| crystal | system | theory | minimum C-Ru distance between adsorbate C and surface Ru [Å] |
|---|---|---|---|
| C2H2 on Ru(0001) with one hcp-hollow O per four surface Ru atoms in a (2×2) arrangement | not dissociated, surface concentration 0.99E14 cm-2 | rev-vdW-DF2 | 2.04 |